Al2CuAgO4 (P-6m2), free carriers (electrons) by HSE06+SOC -> (PF/τ)_max (300 K) 4.4 ×10¹⁰ W/(m K² s), (PF/τ)_max (600 K) 9.8 ×10¹⁰ W/(m K² s), (PF/τ)_max (900 K) 13 ×10¹⁰ W/(m K² s)
BaGa2O4 (Ama2), holes by HSE06+SOC -> (PF/τ)_max (300 K) 15 ×10¹⁰ W/(m K² s), (PF/τ)_max (600 K) 20 ×10¹⁰ W/(m K² s), (PF/τ)_max (900 K) 21 ×10¹⁰ W/(m K² s)
Ir2S3 (Pbcn), holes by r2SCAN+SOC (remark: The undoped crystal's own electrons and holes change the coefficient by 10 μV/K or more up to 10¹⁸ per cm³ at 900 K, and the second set's often at heavier doping and lower temperature too. Those values hang on the gap, and on giving electrons and holes the same relaxation time. r2SCAN usually makes a gap too narrow. HSE06 gives these bands a gap of 1.70 eV) -> (S²σ/τ)_max at T = 300 K subject to abs(S) ≥ 100 μV/K 4.5 ×10¹⁰ W/(m K² s)
Ca4ZnO5 (I4), holes by HSE06+SOC -> (PF/τ)_max (300 K) 40 ×10¹⁰ W/(m K² s), (PF/τ)_max (600 K) 46 ×10¹⁰ W/(m K² s), (PF/τ)_max (900 K) 47 ×10¹⁰ W/(m K² s)
BiGaS3 (Ama2), holes by r2SCAN+SOC -> (PF/τ)_max (300 K) 14 ×10¹⁰ W/(m K² s), (PF/τ)_max (600 K) 26 ×10¹⁰ W/(m K² s), (PF/τ)_max (900 K) 36 ×10¹⁰ W/(m K² s)
AlK2F5 (P4/mmm), positive charge carriers (holes) by HSE06+SOC (remark: The holes are so heavy that they may hop rather than move in bands, which the calculation assumes) -> (PF/τ)_max (300 K) 9.9 ×10¹⁰ W/(m K² s), (PF/τ)_max (600 K) 10 ×10¹⁰ W/(m K² s), (PF/τ)_max (900 K) 9.0 ×10¹⁰ W/(m K² s)
InBa2O3F (P4/nmm), free carriers (electrons) by r2SCAN+SOC -> (PF/τ)_max (300 K) 2.8 ×10¹⁰ W/(m K² s), (PF/τ)_max (600 K) 8.8 ×10¹⁰ W/(m K² s), (PF/τ)_max (900 K) 17 ×10¹⁰ W/(m K² s)
In3SbS6 (P2_1/m), free carriers (electrons) by HSE06+SOC -> (PF/τ)_max (300 K) 11 ×10¹⁰ W/(m K² s), (PF/τ)_max (600 K) 22 ×10¹⁰ W/(m K² s), (PF/τ)_max (900 K) 36 ×10¹⁰ W/(m K² s)
NaAlSi3O8 (P-1), holes by HSE06+SOC (remark: The holes are so heavy that they may hop rather than move in bands, which the calculation assumes) -> (PF/τ)_max (300 K) 8.8 ×10¹⁰ W/(m K² s), (PF/τ)_max (600 K) 11 ×10¹⁰ W/(m K² s), (PF/τ)_max (900 K) 10 ×10¹⁰ W/(m K² s)
MgSb2F12 (P-1), electrons by r2SCAN+SOC -> (PF/τ)_max (300 K) 3.6 ×10¹⁰ W/(m K² s), (PF/τ)_max (600 K) 9.8 ×10¹⁰ W/(m K² s), (PF/τ)_max (900 K) 17 ×10¹⁰ W/(m K² s)
Ti2BaO5 (C2), positive charge carriers (holes) by HSE06+SOC -> (PF/τ)_max (300 K) 6.1 ×10¹⁰ W/(m K² s), (PF/τ)_max (600 K) 9.2 ×10¹⁰ W/(m K² s), (PF/τ)_max (900 K) 13 ×10¹⁰ W/(m K² s)
Ba2HoSbO6 (Fm-3m), electrons by r2SCAN+SOC -> (PF/τ)_max (300 K) 6.6 ×10¹⁰ W/(m K² s), (PF/τ)_max (600 K) 23 ×10¹⁰ W/(m K² s), (PF/τ)_max (900 K) 43 ×10¹⁰ W/(m K² s)